Calculated properties

At the rVV10 level, HfZrTiSe4S2 (Cm) (remark: doubtful: the cell and its end members may not have kept one structure) shows an energy of mixing from HfZrTiS6 and HfZrTiSe6 in the Cm structure of -4.650 meV/atom.

According to rev-vdW-DF2, HfZrTiSeS5 (Cm) (remark: doubtful: it includes the strain energy of another functional's geometry) has an energy of mixing from HfZrTiS6 and HfZrTiSe6 in the Cm structure of 0.966 meV/atom.